Computed values

crystal  symmetry  functional  heat of formation [eV atom⁻¹]
Ni4Cu3In3  P2/m  DFT-PBEsol  0.05